compound & space group & system & method & remark & common logarithm of the equilibrium pair formation constant at 100 °C (pairs over the product of unbound solutes, each normalised per host atom, at infinite dilution) & common logarithm of the equilibrium pair formation constant at 400 °C (pairs over the product of unbound solutes, each normalised per host atom, at infinite dilution) \\
\hline
Cu & Fm-3m, #225 & pair of substitutional Ag and Cl atoms on the Cu sublattice, 108 atoms in the defect-free supercell & RPBE on rescaled r²SCAN geometries & not checked against measurements; only an order of magnitude, with no vibrational entropy & 2.4 & 2.0 \\